DFT results

According to LDA, UFeAl in P-62m has a net moment of 0.00 μB/atom.
At the r²SCAN level, ordered Hf<sub>0.75</sub>Ti<sub>0.25</sub>TaSi in Amm2 (-1% (001) biaxial strain) shows a density of states within about 0.4 eV of the Fermi level of 0.499 states/eV per atom, an energy relative to the unstrained cell of 3.996 meV/atom and a mean in-plane stress, positive in tension of -3.942 GPa.